HSE06 on r²SCAN geometries run on amorphous In-Ga-Zn-O (In:Ga:Zn = 2:1:2), O atom (bonded to 1 In and 3 Zn; 2.95 Å from the defect) at interstitial H (charge -1; as H on metal; nearest metals Zn at 1.7 Å, Zn at 1.7 Å, In at 3.2 Å, In at 3.2 Å and Zn at 3.5 Å) (remark: such values missed their lab check; a learned potential made the glass; usually not the lowest form at this charge) finished: oxygen-17 quadrupolar coupling C_Q = 2.32 MHz
r2SCAN meta-GGA run on amorphous Ga-Zn oxide (Ga:Zn = 5:1), O atom (bonded to 3 Ga at 1.82 to 1.88 Å), defect-free, quenched sample 7 (remark: such values missed their lab check; a learned potential made the glass) finished: oxygen-17 quadrupolar coupling C_Q = 5.40 MHz, quadrupolar asymmetry parameter ηQ = 0.40
HSE06 on r²SCAN geometries run on amorphous GaZnO_x (Ga/Zn = 1/5), O atom (bonded to 4 Zn; 3.52 Å from the defect) at an O vacancy holding one H (charge -1; as H on metal; the missing O was bonded to 4 Zn; nearest metals Zn at 1.6 Å, Zn at 1.8 Å, Zn at 1.8 Å, Zn at 2.5 Å and Zn at 3.4 Å) (remark: such values missed their lab check; a learned potential made the glass; metals trap two of the electrons, and in HSE06 such forms are almost never as stable as charge +1) finished: oxygen-17 quadrupolar coupling C_Q = 2.47 MHz
HSE06 on r²SCAN geometries run on amorphous InZnO_x (In/Zn = 5/1), O atom (bonded to 3 In; 1.91 Å from the defect) at interstitial H (charge +1; as a hydroxyl; nearest metals In at 2.4 Å, In at 2.6 Å, Zn at 2.8 Å, In at 2.8 Å and In at 2.8 Å) (remark: such values missed their lab check; a learned potential made the glass) finished: oxygen-17 quadrupolar coupling C_Q = -1.85 MHz